According to RPBE//r²SCAN+rVV10, initially bare Mo(211), after adsorbing 16.5 S per nm² (0.97 nm² cell) (remark: a rebuilt layer, which a real surface needn't reach; r2SCAN+rVV10 missed its lab check on level shifts; r2SCAN+rVV10's magnetism here may be an artefact) has an electron work function of 5.03 eV and a work-function difference, modified minus unmodified surface of 1.10 eV.
According to LAK with a full core hole on r²SCAN geometries, an O atom (neighbours Ga at 1.88 Å (which has 5 O), Ga at 1.88 Å (5 O), Ga at 1.97 Å (5 O)) in amorphous In-Ga-O with In:Ga = 1:5 (defect-free, quenched sample 4, 1 eV broadening, energy scale calibrated to ZnO's measured peak) (remark: not checked against measurements; a learned potential made the glass) has an O K-edge absorption cross section at the 1st of 2 peaks of 1.34 Mb and an O K-edge absorption cross section at the 2nd of 2 peaks of 0.81 Mb.